| crystal | case | functional | remark | core-level O 1s binding-energy shift (relative to its element's mean in the defect-free film) [eV] |
|---|---|---|---|---|
| amorphous InGaZnO4 of low density (5.53 g/cm³) | O atom (neighbours Ga at 1.84 Å (which has 4 O), Zn at 1.96 Å (4 O), In at 2.16 Å (5 O), Zn at 2.18 Å (5 O)), defect-free, quenched sample 6 | LAK ΔSCF on r²SCAN geometries | not checked against measurements; a learned potential made the glass | 0.22 |